When RbLiTa2O6 (space group Pmm2) is calculated with HSE06, the electron effective mass is 0.47 m_e. When Ca2SnSe2S (space group Imm2, #44) is calculated with PBEsol (remark: doubtful), the electron effective mass is 0.15 m_e. When IrSi2 (space group Fm-3m, #225) is calculated with WC, the density of states within about 0.2 eV of the Fermi level is 0.335 states/eV per atom and the mean Fermi velocity is 7.822 10⁵ m/s. When Ba2SF2 (space group P-3m1, #164) is calculated with PET-MAD-S 1.6+D3(BJ) (machine-learned potential), the lowest optical phonon at the zone centre (negative if imaginary) is 76.96 cm⁻¹, the mean lattice thermal conductivity at 300 K is 7.137 W/(m K), the lattice thermal conductivity across the c axis at 300 K is 7.234 W/(m K), the lattice thermal conductivity along the c axis at 300 K is 6.942 W/(m K) and the mean lattice thermal conductivity at 300 K with a single isotope of each element is 7.163 W/(m K). We ran PET-OMAD-S (machine-learned potential) on ordered ZnSe0.5Te0.5 (space group R-3m, #166) (same cell size and shape as Sn2SeTe) (remark: doubtful: a control may not isolate what it is meant to, or may not be quite as described) and found that its lowest optical phonon at the zone centre (negative if imaginary) is -32.54 cm⁻¹. When Sc4TiO4 (space group I4/m, #87) (same cell size and shape as Sc4TiN4) is calculated with r2SCAN (remark: doubtful), the resistivity from phonons at 300 K (in the basal plane) is 111.1 μΩ cm, the resistivity from phonons at 300 K (along c) is 258.7 μΩ cm, the electron-phonon coupling constant λ is 1.268 and the electrons' mean free path at 300 K is 1.244 nm. We ran GLLB-SC on Cd2AsI (space group I-42d, #122) (pressurized to 1 GPa) and found that its calculated smallest direct gap is 1.464 eV. We ran SCAN+rVV10 on ordered In0.25Al0.75As0.5Sb0.5 (space group Cm, #8) and found that its formation energy is -0.29 eV/atom.